1. 3R-ScAgO2: r²SCAN atomic volume 13.9 Å^3/atom
2. La2CdGeO6 in P4/mmm: MACE-MPA-0 (machine-learned potential) atomic volume 13.4 Å^3/atom